crystal & case & functional & remark & reaction energy relative to the gas-phase molecule and the pristine glass (negative = exothermic) [eV] \\
\hline
amorphous sp²-bonded BN & reaction B-N + HBr → B-Br + H-N of one molecule with one B-N bond, at one 1.48 Å bond picked as typical, with the attacked B bonded to 3 N, and the leaving N to 3 B at angles of 105° and 108° to the bond & rev-vdW-DF2 on r2SCAN+rVV10 geometries & the same calculation in r2SCAN+rVV10 missed its lab check on reaction energies; the glass is a bond-switching model & 2.02 \\